First-principles data

| Crystal | System | Method | Remark | Lower estimate of log10 of the relative uptake rate, Cu(111) vs. HfO2, at T = 150 °C | Lower estimate of log10 of the relative uptake rate, Cu(111) vs. HfO2, at T = 250 °C | Lower estimate of log10 of the relative uptake rate, Cu(111) vs. HfO2, at T = 350 °C | Upper limit of the common logarithm of the uptake rate on Cu(111) divided by that on HfO2, 150 °C | Upper limit of the common logarithm of the uptake rate on Cu(111) divided by that on HfO2, 250 °C | Upper limit of the common logarithm of the uptake rate on Cu(111) divided by that on HfO2, 350 °C |
|---|---|---|---|---|---|---|---|---|---|
| clean Cu(111) compared with amorphous HfO2 with an OH density of 6.7 nm⁻² | initial uptake of dichlorobis(cyclopentadienyl)hafnium after the inhibitor bis(dimethylamino)dimethylsilane (100 Pa; a full layer wherever it stays), 10 Pa precursor partial pressure | transition-state theory on r²SCAN+rVV10 (no better than guessing on published processes) | this method missed its lab check on sticking probabilities; first steps on ideal surfaces, not a film's selectivity; one patch of a glass that a learned potential made; the limits are for a further step that takes 1 s or no time; this approach missed its lab check on selectivity; uptake on Cu(111) may be too high; uptake on HfO2 is rough | 13.1 | 8.3 | 6.6 | 16.3 | 13.6 | 11.6 |